Computed values

barium titanium vanadium sulfide (Ba2TiVS6) [#164], (11-20) plane strained biaxially by +0.75%; LDA; out-of-plane strain ε_⊥ for the (11-20) orientation: -0.507 %
As2STe2, sheet; PBEsol; effective mass of electrons: 0.09 m0